Computed values

cesium niobium chloride (CsNbCl6) (F-43m) by HSE06 -> calculated band gap 3.54 eV
intermetallic Nb6AlPb (Pm-3) by r2SCAN+SOC -> calculated band gap 0.00 eV
intermetallic NiHf (R-3m) by HSE06 -> calculated band gap 0.00 eV
CaNiPt3S5O3 (Cm) by HISS (remark: not the ground state) -> calculated band gap 1.94 eV